Calculations on a surface Si atom (bonded to H and 2 Si, and to Ge of the adsorbate; level with the adsorbate-free surface's top heavy atom) beside reacted GeCl4 (split into Cl3Ge (on Si) and Cl (on Si)) on (2×1)-reconstructed Si(100) surface with each dimer atom capped by one H (coverage 0.85 per nm²) with PBEsol ΔSCF on r2SCAN+rVV10 geometries (remark: its lab check passed, but had no case like this; other products may be lower) yield a core-level Si 2p3/2 binding energy (from the vacuum level of the adsorbate-free surface, calibrated to one measured line) of 104.45 eV and a core-level Si 2p3/2 binding-energy shift (relative to the substrate's own line) of 0.46 eV.
With r2SCAN ΔSCF on r2SCAN+rVV10 geometries, we obtain for a surface Si atom (bonded to 3 O, and to C of the adsorbate; 1.6 Å below the adsorbate-free surface's top heavy atom) beside reacted C2H2 (turned into C2H3O (with OH from the slab, on Si)) on α-cristobalite SiO2(101) slab with single (Q3) silanols at a coverage of 4.9 nm⁻² (coverage 0.61 per nm²) (remark: its lab check passed, but had no case like this; other products may be lower) a core-level Si 2p3/2 binding energy (from the vacuum level of the adsorbate-free surface, calibrated to one measured line) of 108.02 eV, a core-level Si 2p3/2 binding-energy shift (relative to the substrate's own line) of -0.62 eV, an initial-state part of the Si 2p3/2 shift (relative to the substrate's own line) of -0.41 eV and a final-state (screening) part of the Si 2p3/2 shift (relative to the substrate's own line) of -0.21 eV.
Calculations on a surface Si atom (bonded to 4 Ni and Si, and to C of the adsorbate; level with the adsorbate-free surface's top heavy atom; one of 2 alike) beside reacted hexafluorobutadiene (split into C4F5 (on Ni and Si) and F (on Si)) on bare NiSi(010), in the setting Pnma, whose b is the shortest axis (coverage 0.89 per nm²) with PBEsol ΔSCF on r2SCAN+rVV10 geometries (remark: its lab check passed, but had no case like this; the thin slab distorts; the surface is metastable, as it has a lower form; other products may be lower) yield a core-level Si 2p3/2 binding energy (from the Fermi level, calibrated to one measured line) of 99.30 eV and a core-level Si 2p3/2 binding-energy shift (relative to the substrate's own line) of -0.47 eV.